First-principles data

According to r2SCAN+U, RbLuNiO3 (space group Cmcm, #63) has an energy of formation of -2.3 eV per atom.